Calculated properties

- gas-phase dissociative electron attachment e⁻ + Si2H5(NiPr2) → SiH3SiHN(CH(CH3)2)2⁻ + H, parent molecule: (diisopropylamino)disilane: ωB97M-V//ωB97X-D3(BJ) (remark: not checked against measurements) thermochemical threshold E_th(0 K) 2.11 eV
- the gas-phase ion-pair formation e⁻ + Et2S2 → CH3CH2SSCH2CH2⁺ (rearranged) + H⁻ + e⁻, parent molecule: diethyl disulfide: ωB97M-V//ωB97X-D3(BJ) (remark: not checked against measurements) thermochemical threshold E_th(0 K) 9.70 eV
- the gas-phase dissociative ionization e⁻ + GaMe2(NMe2) → GaMe2 + NMe2⁺ + 2 e⁻: r²SCAN-D4//ωB97X-D3(BJ) (remark: not checked against measurements; a ground state's spin is unsure; the ion is taken intact, though it has a lower isomer) thermochemical threshold E_th(0 K) 11.79 eV
- gas-phase dissociative ionization e⁻ + ZnEt(NHtBu) → Zn(NHtBu) + C2H5⁺ + 2 e⁻: B2GP-PLYP-D3(BJ)//ωB97X-D3(BJ) (remark: not checked against measurements) thermochemical threshold E_th(0 K) 11.02 eV
- gas-phase dissociative ionization e⁻ + Mo(CO)3(CNMe) → Mo(CO)2(CNMe)⁺ + CO + 2 e⁻, CNMe: methyl isocyanide: r²SCAN-D4//ωB97X-D3(BJ) (remark: not checked against measurements; a ground state's spin is unsure) thermochemical threshold E_th(0 K) 9.04 eV
- electron-impact cracking of S(O)H gas to SO⁺ + H + 2e⁻: CCSD(T)//ωB97X-D3(BJ) (remark: not checked against measurements) thermochemical threshold E_th(0 K) 12.71 eV
- the gas-phase ion-pair formation e⁻ + Y(SH)2 → Y(SH)⁺ + SH⁻ + e⁻: CCSD(T)//ωB97X-D3(BJ) (remark: not checked against measurements) thermochemical threshold E_th(0 K) 7.72 eV
- gas-phase reaction e + Mo(SiH3)F5 → Mo(SiH3)F4⁺ + F + 2e with rearrangement of the fragment ion: B2GP-PLYP-D3(BJ)//ωB97X-D3(BJ) (remark: not checked against measurements) thermochemical threshold E_th(0 K) 10.96 eV
- the gas-phase dissociative electron attachment e⁻ + SiH2FI → SiH2F⁻ + I: r²SCAN-D4//ωB97X-D3(BJ) (remark: not checked against measurements) thermochemical threshold E_th(0 K) 1.90 eV
- gas-phase dissociative electron attachment e⁻ + SnH3Ph → SnH3 + Ph⁻: CCSD(T)//ωB97X-D3(BJ) (remark: not checked against measurements) thermochemical threshold E_th(0 K) 2.25 eV
- F-loss channel forming TaHF2⁻ in DEA to gaseous TaHF3: r²SCAN-D4//ωB97X-D3(BJ) (remark: not checked against measurements) thermochemical threshold E_th(0 K) 5.36 eV
- gas-phase dissociative ionization e⁻ + ZnCl(dmae) → ZnCl⁺ + dmae + 2 e⁻, dmae: 2-dimethylaminoethoxo: B2GP-PLYP-D3(BJ)//ωB97X-D3(BJ) (remark: not checked against measurements) thermochemical threshold E_th(0 K) 13.30 eV
- Br⁻ + GaCl2⁺ ion-pair channel of gas-phase GaCl2Br under electron impact: PBE0-D3(BJ)//ωB97X-D3(BJ) (remark: not checked against measurements) thermochemical threshold E_th(0 K) 8.43 eV
- gas-phase ion-pair formation e⁻ + TiCpH2 → TiCpH⁺ + H⁻ + e⁻: B2GP-PLYP-D3(BJ)//ωB97X-D3(BJ) (remark: not checked against measurements) thermochemical threshold E_th(0 K) 8.46 eV
- gas-phase dissociative electron attachment e⁻ + GeH3(SiMe3) → GeH2(SiMe3)⁻ + H: r²SCAN-D4//ωB97X-D3(BJ) (remark: not checked against measurements) thermochemical threshold E_th(0 K) 1.69 eV
- gas-phase dissociative ionization e⁻ + Ti(NMe2)2 → Ti(NMe2)⁺ + NMe2 + 2 e⁻: B2GP-PLYP-D3(BJ)//ωB97X-D3(BJ) (remark: not checked against measurements; an electronic state is unsure) thermochemical threshold E_th(0 K) 9.51 eV